DFT results

Crystal & Space group & System & Method & Remark & Result \\
\hline
gas-phase dissociative ionization e⁻ + AlCpMe2 → AlMe2⁺ + Cp + 2 e⁻ & - & - & CCSD(T)//ωB97X-D3(BJ) & not checked against measurements & minimum energy thermochemically required for the reaction at 0 K 9.59 eV \\
Si(111), with one Cl on each top Si atom & - & etch step Cl2(g) → Cl (held as an anion, near the surface but with no covalent bond to it) + Cl (on its neighbour Si and a further Si), with the surface's Si-Si parted (the first reaction of Cl2 near the Si-Si back bond of (*Si)3SiCl), 1.15 nm² cell & rev-vdW-DF2//r2SCAN+rVV10 & r2SCAN+rVV10 missed its lab check on barriers; another bond may react more easily & activation energy from the adsorbed state 1.52 eV; transition-state energy vs. reactants at infinite separation 1.38 eV; E$_b$,rev 0.17 eV; overall barrier height, max(E$_j$ − E$_i$) for state j after state i 1.52 eV \\
Pca2_1 HfO$_2$ (011) slab in vacuum (8 cation layers) & - & polar axis c, with 1 HCl taken up on each face per 37 Å² cell & LDA on r2SCAN+rVV10 geometries & not checked against measurements; includes the effect of the field from its faces' net charge; it may have no barrier to the lower form; rough, as the bare film leaves this phase; only metastable & energy of adsorption on the initially bare film, per HCl (negative when energetically favoured) -1.682 eV \\
gas-phase dissociative ionization e⁻ + ZnMe(nBu) → Zn(nBu)⁺ + CH3 + 2 e⁻ & - & - & ωB97M-V//ωB97X-D3(BJ) & not checked against measurements & minimum energy thermochemically required for the reaction at 0 K 9.89 eV \\
gas-phase dissociative ionization e⁻ + Mo(NtBu)(NMe2)2 → Mo(NtBu)(NMe2)⁺ + NMe2 + 2 e⁻ & - & - & ωB97M-V//ωB97X-D3(BJ) & not checked against measurements; a ground state's spin is unsure & minimum energy thermochemically required for the reaction at 0 K 9.42 eV \\
nonpolar orthorhombic Pbcn polymorph of Hf$_{0.5}$Zr$_{0.5}$O$_2$ at cation fractions of 12.5% Al and 12.5% Nb & - & stress-free, one quasi-random Hf12Zr12Al4Nb4O64 cell & r2SCAN+rVV10 & - & effective CN of Nb 5.5; mean bond length of niobium atoms 1.978 angstrom; effective CN of O 2.8; mean bond length of oxygen atoms 2.044 angstrom \\
α-quartz SiO2 & P3221 & Be on Si's site, net spin 1 μB at charge -1 and 0 μB at charge -2 & DFT-HSE06 & such barriers missed their lab check, and real ones can be far lower & classical electron capture barrier at charge -1 from the configuration coordinate diagram 0.89 eV; Marcus barrier for conduction-band electron capture by the -1 charge state 1.88 eV \\
a Si dangling bond (backed by three O) near the interface of nitrided SiO2 on Si0.75Ge0.25(110) strained to Si & - & 6.1 Å into the amorphous SiO2 from interface 1, total charge 0, reaction: Si• + H2 → Si-H + H & DFT-r2SCAN & one path at one site in one model; the same calculation in HSE06 missed its lab check & ΔE‡ (forward) 0.46 eV; E$_{TS}$ − E$_{FS}$ 0.06 eV; reaction energy 0.40 eV \\
gaseous Fe(nacnac)2 & - & nacnac: N,N'-dimethyl-2,4-pentanediiminato & PBE0-D3(BJ) & a ground state's spin is unsure & E(triplet) − E(quintet) 44.9 kJ mol⁻¹; energy of the broken-symmetry singlet relative to the quintet 81.2 kJ/mol \\
HCl/β-Si$_3$N$_4$(0001) adsorption system, bare surface & - & coverage 0.67 per nm², intact & RPA@PBEsol//r2SCAN+rVV10 & not checked against measurements; the surface is metastable, as it has a lower form; at best metastable, as a reacted form is lower in r2SCAN+rVV10 & adsorption energy (negative if bound) -0.57 eV \\
balanced reaction MoO$_2$Cl$_2$(g) + 3 HCOOH(g) ⟶ Mo(s) + 2 H$_2$O(g) + 2 HCl(g) + 3 CO$_2$(g) & - & - & rev-vdW-DF2 & this method missed its lab check, putting depositions too far uphill & ΔE$_{elec}$ of reaction 0.55 eV; Gibbs free energy of reaction at 200 °C and 1 bar partial pressure of each gas -1.37 eV; Gibbs free energy of reaction at 300 °C and 1 bar partial pressure of each gas -1.73 eV; Gibbs free energy of reaction at 400 °C and 1 bar partial pressure of each gas -2.09 eV \\
gas-phase dissociative electron attachment e⁻ + n-C3F7OCH3 → CF3CF2CF2OCH2⁻ + H & - & parent molecule: heptafluoropropyl methyl ether & r2SCAN-D4//ωB97X-D3(BJ) & not checked against measurements & minimum energy thermochemically required for the reaction at 0 K 3.17 eV \\
0.25 ML O(hcp)/Ru(0001)-(2×2) & - & F atom (bonded to C; one of 6 alike) of intact adsorbed hexafluorobutadiene, coverage 0.99 per nm² & r2SCAN+rVV10 & at best metastable, as a reacted form is lower; a bond of the surface opens & bonded F–C distance 1.38 angstrom; vertical offset Δz from the highest non-H atom of the pre-adsorption surface 1.4 angstrom \\
electron-impact cracking of FeF$_2$(CO)$_4$ gas to FeF(CO)$_4$⁺ + F + 2e⁻ & - & - & ωB97M-V//ωB97X-D3(BJ) & not checked against measurements; a ground state's spin is unsure & minimum energy thermochemically required for the reaction at 0 K 10.94 eV \\
α-MoSi$_2$ & I4/mmm & Zr replacing Mo & RPBE & not checked against measurements & relaxation volume ΔV$_{rel}$ 8.5 Å^3; rate of change of formation energy with (001) in-plane biaxial tensile strain -109 meV/%; formation energy change per unit tensile strain under [100] uniaxial stress -41 meV/% \\
oxidative addition reaction MoCl$_4$ + H$_2$O → MoH(OH)Cl$_4$ in the gas phase & - & - & PW6B95-D3(BJ)//ωB97X-D3(BJ) & the same calculation in ωB97M-V missed its lab check on activation energies & H(TS) − H(separated reactants) at 298 K on the triplet (S = 1) surface 273.6 kJ mol⁻¹ \\
a fault with a vector of about [0.66 -0.34 0.19], which began as the Al-rich antiphase boundary on (1 1 1) with displacement vector 1/2[1 -1 1] in CsCl-type RhAl & - & - & DFT-r2SCAN & it slid to another displacement vector as it relaxed & excess volume per area (against the perfect crystal with as many atoms) 0.39 Å; min. Al-Al interatomic distance, d$_{min}$ 2.58 angstrom; d$_{min}$(Al-Rh) 2.48 angstrom; min. Rh-Rh interatomic distance, d$_{min}$ 2.97 angstrom \\
F-doped amorphous Ga-Zn-O (one F_O, Ga:Zn = 1:5) & - & charge +1, as a fluoride ion, with F bonded to Ga at 1.88 Å, Zn at 2.03 Å, Zn at 2.41 Å & DFT-r2SCAN & a learned potential made the glass & harmonic wavenumber of the highest localised defect vibration (host immobilised) 460 1/cm; Bader effective charge of that F -0.79 e \\
InGaZnO$_4$ & P2/m & P replacing O, Ga and Zn ordered in rows, charge 0, spin 1/2, on the O site with 2 Ga and 2 Zn at a mean 2.03 Å, about Cs symmetry, nucleus: O with 1 Ga at 1.90 Å and 3 In at 2.18 to 2.24 Å, 3.09 Å from the atom with the most spin, mean of 2 alike & r2SCAN on HSE06 geometries & this charge is never the stable one & e²qQ/h for ¹⁷O -1.61 MHz; ∫(ρ↑ − ρ↓) dV over the atom's Voronoi cell 0.024 electrons \\
non-crystalline In–Ga–Zn oxide with [In]:[Ga]:[Zn] = 1:3:2 & - & O atom (bonded to 1 Ga and 3 Zn; 3.99 Å from the defect) at an O vacancy holding one H (charge +1; as H on metal; the missing O was bonded to 1 In and 2 Ga; nearest metals Ga at 1.8 Å, In at 2.1 Å, Ga at 2.8 Å, Ga at 3.2 Å and Ga at 3.2 Å) & DFT-r2SCAN & such values missed their lab check; a learned potential made the glass & oxygen-17 quadrupolar coupling C_Q 3.02 MHz; quadrupolar asymmetry parameter η$_Q$ 0.33 \\
gas-phase reaction CH3CHNC(CH3)NC(CH2)CH3 → CH3CHNCNC(CH2)CH3 + CH3 & - & - & CCSD(T)//PBE0-D3(BJ) & not checked against measurements & Δ$_r$H(298 K) 344.6 kJ mol⁻¹ \\
Si substituting for Sc at the Σ5 (210)[001] symmetric tilt grain boundary in L1_2-Al$_3$Sc & - & one solute atom per 1.12 nm² & DFT-r2SCAN & not checked against measurements; the solute relaxes over 1 Å off that site & solute segregation energy to the energetically preferred site from a substitutional site in bulk Al$_3$Sc (negative if bound) -1.31 eV \\
m-ZrO$_2$ & - & oxygen divacancy (v$_{O}$–v$_{O}$), charge -1, spin 1/2, on the O site with 4 Zr at a mean 2.21 Å and the O site with 4 Zr at a mean 2.21 Å, about Ci symmetry, nucleus: Zr with 5 O at 2.06 to 2.26 Å, with the most spin, mean of 2 alike & DFT-HSE06 & - & ∫(ρ↑ − ρ↓) dV over the atom's Voronoi cell 0.286 electrons; spin-up minus spin-down s occupation in the atom's PAW sphere 0.017 electrons; l = 1 component of the spin population in the atom's PAW sphere 0.004 electrons; d-projected spin magnetization within the atom's PAW sphere 0.135 electrons; f-orbital spin population in the atom's PAW sphere 0.001 electrons \\
isolated S⁰–Zn⁰ atom pair & - & lowest electronic state found, relative to the separate atoms & scalar-relativistic MP2 & not checked against measurements & interatomic potential energy U(r) at r = 0.2 Å 9094.8 eV; interatomic potential energy U(r) at r = 0.25 Å 5679.8 eV; interatomic potential energy U(r) at r = 0.3 Å 3684.0 eV; interatomic potential energy U(r) at r = 0.35 Å 2471.5 eV; interatomic potential energy U(r) at r = 0.4 Å 1725.3 eV; interatomic potential energy U(r) at r = 0.45 Å 1251.3 eV \\
bixbyite In$_2$O$_3$ & - & Co replacing In, S6-symmetric In site, neutral, 1e20 defects/cm³ & PBEsol (partly with r2SCAN force constants) + T-matrix and Boltzmann transport & the same calculation in r2SCAN missed its lab check & κ$_L$ reduction at 300 K 5.7 %; extra thermal resistivity at T = 300 K 4.7 m K/kW \\
substitutional Cl on Al sites at the Σ3 (112)[1-10] STGB in CsCl-structured RuAl & - & 1.15 solute atoms per nm² & DFT-r2SCAN & not checked against measurements & minimum E$_{seg}$ with respect to an equivalent bulk RuAl site (negative if bound) -0.87 eV \\
nitrogen incorporated in place of oxygen in an amorphous oxide of In, Ga and Zn in the atomic ratio 5:1:3 & - & at an O site originally bonded to Zn at 1.99 Å, In at 2.08 Å, Zn at 2.12 Å, In at 2.19 Å & DFT-HSE06 & a learned potential made the glass; not checked against measurements, and a related check on crystals missed; the RPA puts such levels lower in energy; one site in one model; may include the glass's own relaxation & (+/−) transition level below the conduction band 0.50 eV \\
non-crystalline In–Ga–Zn oxide with [In]:[Ga]:[Zn] = 2:1:2 & - & O atom (bonded to 1 Ga and 3 Zn; 3.46 Å from the defect) at an O vacancy holding two H (charge +2; as one H on metal and a hydroxyl; the missing O was bonded to 3 In and 1 Ga; nearest metals Ga at 1.8 Å, In at 2.3 Å, In at 2.5 Å, In at 2.5 Å and Ga at 3.6 Å) & HSE06 on r2SCAN geometries & such values missed their lab check; a learned potential made the glass & oxygen-17 quadrupolar coupling C_Q -1.90 MHz \\
Os & P6$_3$/mmc & intrinsic I$_2$ fault on the (0001) plane, under 2% tensile biaxial strain in the plane & PBEsol on r2SCAN geometries & not checked against measurements & fault energy per unit area 879 mJ/m² \\
TiSi$_2$ & Fddd & W replacing Ti, with a the shortest axis and c the longest & DFT-r2SCAN & - & point-defect relaxation volume from a 192-site supercell calculation -3.1 Å^3; d$_{min}$(defect–Si) 2.56 angstrom; Bader charge of the W defect atom 0.14 e \\
gas-phase reaction Hf(CH3)2Cp2 + Si(OH)(CH3)(OSiH3)2 → Hf(OSi(CH3)(OSiH3)2)(CH3)Cp2 + CH4 & - & second reactant: a molecular model of a silanol beside a methyl; surface modeled: a low-k organosilicate & ωB97X-D3(BJ) & - & length of the newly formed Hf–O bond in the first product 1.98 angstrom; MBO of the newly formed Hf–O bond in product 1 0.90; Hf Hirshfeld charge (first product) 0.58 e; length of the new hydrogen–carbon bond in the second reaction product 1.10 angstrom; Mayer bond order of the new H-C bond in the second product 1.00 \\
WAl$_5$ & P6$_3$22 & (10-11) facet, outer planes as cut: W/Al/Al/Al at depths of 0.0/0.3/0.6/1.0 Å & rev-vdW-DF2 & not checked against measurements & WF 4.35 eV \\